Simulation summary

crystal & case & functional & remark & result \\
\hline
Ge-Ge bond cleavage in Ge(GeH$_{3}$)F$_{2}$-GeH$_{3}$ (a cluster model of germanium) by OH⁻ in aqueous solution & explicit solvation by 3 further H2O, 1 mol dm⁻³ etchant, by an associative mechanism & ωB97M-V/SMD//B3LYP-D4 & this method missed its lab check; no saddle was found, so a constrained structure stands in for it; in ωB97M-V/SMD it lies below a neighboring minimum, so is no barrier from that side & first transition-state free energy referenced to the reactants at infinite separation (germanium–oxygen bond formation, 25 °C) 27.4 kJ mol⁻¹ \\
β-Si$_{3}$N$_{4}$ & H interstitial paired with a N monovacancy, charge +1, spin 1/2, on the N site with 3 Si at a mean 1.73 Å, about Cs symmetry, nucleus: Si with 1 H at 1.54 Å and 3 N at 1.70 to 1.71 Å, 3.38 Å from the atom with the most spin & PBEsol on HSE06 geometries & this charge is never the stable one & Voronoi spin population of the atom 0.081 electrons \\